Task: estimate the transition-state theory on optB88-vdW//r2SCAN+rVV10 result for the reaction O-H* + Hf(NMe2)4 → O-Hf(NMe2)3* + HNMe2 (Hf(NMe2)4 = tetrakis(dimethylamido)hafnium) at a full inhibitor layer of bis(dimethylamino)dimethylsilane (bound by SiMe2(NMe2)2 + H* → SiC4H12N* + C2H7N; 1.8 per nm²), less one molecule per cell, on a-Al₂O₃ (7.2 OH/nm²) (A = 1.11 nm², P = 10 Pa) (remark: not checked against measurements; one patch of a glass that a learned potential made; other bonds change too; the slab has a lower form; with estimated vibrations).
Answer: log10 of the rate constant of the reverse reaction in s⁻¹ at 250 °C -3.9, Arrhenius desorption energy E_des of the gaseous product, T = 250 °C 1.60 eV and lg(k_des/s⁻¹) for gaseous product desorption, T = 250 °C 1.4

Task: estimate the transition-state theory on optB88-vdW//r2SCAN+rVV10 result for the reaction C5H13O2Si* → C3H7* + C2H6O2Si* at a full inhibitor layer of trimethoxy(propyl)silane (bound by Si(nPr)(OMe)3 → SiC5H13O2* + CH2O* + ½ H2; 2.0 per nm²) on pristine Mo(110) (1.54 nm² supercell) (remark: r2SCAN+rVV10 missed its lab check on layers' densities and losses; a higher saddle may lie on the way; other bonds change too; the products may lie far above their lowest places).
Answer: log10 of the rate constant of the reverse reaction in s⁻¹ at 250 °C 8.5

Q: What does transition-state theory on rev-vdW-DF2//r2SCAN+rVV10 give for the reaction [C5H7O2]* + HfCl4 → Cl* + [C5H7O2]HfCl3* at a full inhibitor layer of acetylacetone (enol) (bound by Hacac + OH* → C5H7O2* + H2O; 2.8 per nm²) on wurtzite-structure (B4) CoO(0001) with 5.7 bridging OH per nm², standing in for the native oxide of cobalt (A = 1.40 nm², P = 10 Pa) (remark: not checked against measurements; from a constrained structure, not a true saddle; other bonds change too; this method nearly closes the oxide's gap; with estimated vibrations)?
A: The log10 of the rate constant of the reverse reaction in s⁻¹ at 250 °C is 1.3.

Q: What does transition-state theory on rev-vdW-DF2//r2SCAN+rVV10 give for the reaction Ru(EtCp)(dmpd) → Ru(EtCp)* + dmpd* (Ru(EtCp)(dmpd) = (2,4-dimethylpentadienyl)(ethylcyclopentadienyl)ruthenium) at a full inhibitor layer of bis(dimethylamino)dimethylsilane (bound by SiMe2(NMe2)2 → SiC4H12N* + C2H6N*; 1.1 per nm²), less one molecule per cell, on bare TiN(100) (1.78 nm² cell, gas at 10 Pa) (remark: not checked against measurements; from a constrained structure, not a true saddle; with estimated vibrations)?
A: The log10 of the rate constant of the reverse reaction in s⁻¹ at 250 °C is -11.1 and the base-10 logarithm of the reactive sticking coefficient, 250 °C is -20.5.

Task: estimate the transition-state theory on HSE06-D3(BJ)//r2SCAN+rVV10 result for the reaction O-H* + Al(iBu)3 → O-Al(iBu)2* + isobutane (Al(iBu)3 = triisobutylaluminium) on methylated amorphous SiO2 (a model of SiOCH), with 2.8 Si-CH3 and 1.4 OH per nm² (1.45 nm² cell, gas at 10 Pa) (remark: r2SCAN+rVV10 missed its lab check on sticking probabilities; one patch of a glass that a learned potential made; the slab may have a lower form).
Answer: log10 of the rate constant of the reverse reaction in s⁻¹ at 250 °C -3.5 and base-10 logarithm of the reactive sticking coefficient, 250 °C 0.0

Q: What does transition-state theory on optB88-vdW//r2SCAN+rVV10 give for the reaction O-H* + MoOCl4 → O-MoOCl3* + HCl on amorphous Si2N2O with 1.7 NH2, 3.4 OH and 3.4 NH per nm² (1.18 nm² cell, gas at 10 Pa) (remark: r2SCAN+rVV10 missed its lab check on sticking probabilities; its edge-sharing tetrahedra may be unusually reactive; one patch of a glass that a learned potential made; the adsorbed by-product has given its proton to another atom; the slab has a lower form)?
A: The log10 of the rate constant of the reverse reaction in s⁻¹ at 250 °C is 9.3.

Q: What does transition-state theory on r2SCAN+rVV10 give for the reaction SiH2(NEt2)2 → SiH(NEt2)2* + H* (SiH2(NEt2)2 = bis(diethylamino)silane) on pristine W(110) (A = 1.13 nm², P = 10 Pa) (remark: this method missed its lab check on sticking probabilities)?
A: The log10 of the rate constant of the reverse reaction in s⁻¹ at 250 °C is 9.8 and the base-10 logarithm of the reactive sticking coefficient, 250 °C is 0.0.

Q: What does transition-state theory on r2SCAN+rVV10 give for the reaction CH3O3S* → CH3O2S* + O* at a full inhibitor layer of methanesulfonic acid (bound by MeSO3H → CH3SO3* + ½ H2; 5.4 per nm²) on pristine Cu(111) (1.48 nm² supercell) (remark: this method missed its lab check on layers' densities and losses; other bonds change too; the products may lie far above their lowest places)?
A: The log10 of the rate constant of the reverse reaction in s⁻¹ at 250 °C is 4.4.

Task: estimate the transition-state theory on rev-vdW-DF2//r2SCAN+rVV10 result for the reaction HfCl4 → HfCl3* + Cl* at a full inhibitor layer of butylamine (bound by BuNH2 → C4H10N* + ½ H2; 2.5 per nm²) on pristine Ru(0001) (A = 1.57 nm², P = 10 Pa) (remark: not checked against measurements; the inhibitors move aside, over an unknown barrier; with estimated vibrations).
Answer: log10 of the rate constant of the reverse reaction in s⁻¹ at 250 °C 9.4 and base-10 logarithm of the reactive sticking coefficient, 250 °C -0.7

Q: What does transition-state theory on rev-vdW-DF2//r2SCAN+rVV10 give for the reaction Hf(NMe2)4 → HfC8H24N4(H)* (in which the surface's O-H bond parts, with what it took from the surface in brackets; Hf(NMe2)4 = tetrakis(dimethylamido)hafnium) at a full inhibitor layer of hexanethiol (bound by HexSH + OH* → C6H13S* + H2O; 4.2 per nm²) on amorphous HfO2 with 6.7 OH per nm² (1.19 nm² cell, gas at 10 Pa) (remark: not checked against measurements; one patch of a glass that a learned potential made; other bonds change too; with estimated vibrations)?
A: The log10 of the rate constant of the reverse reaction in s⁻¹ at 250 °C is 0.2.

Q: What does transition-state theory on r2SCAN+rVV10 give for the reaction O-H* + Ru(PhEt)(Et-chd) → O-Ru(PhEt)(Et-chd·H)* (Ru(PhEt)(Et-chd) = (1-ethyl-1,4-cyclohexadiene)(ethylbenzene)ruthenium) on a-TiO₂ (4.1 OH/nm²) (A = 1.46 nm², P = 10 Pa) (remark: this method missed its lab check on sticking probabilities; a higher saddle may lie on the way; a lower path may exist; one patch of a glass that a learned potential made; the saddle covers only part of the step)?
A: The log10 of the rate constant of the reverse reaction in s⁻¹ at 250 °C is 4.8.

Task: estimate the transition-state theory on r2SCAN+rVV10 result for the reaction N-H* + SiPh(OMe)3 → N-SiPh(OMe)2* + MeOH (SiPh(OMe)3 = trimethoxy(phenyl)silane) on a-Si₃N₄ with an areal density of 4.3 per nm² for NH₂ and 4.3 per nm² for NH (A = 1.16 nm², P = 10 Pa) (remark: this method missed its lab check on sticking probabilities; its edge-sharing tetrahedra may be unusually reactive; one patch of a glass that a learned potential made; the slab has a lower form).
Answer: log10 of the rate constant of the reverse reaction in s⁻¹ at 250 °C 3.5 and base-10 logarithm of the reactive sticking coefficient, 250 °C -10.7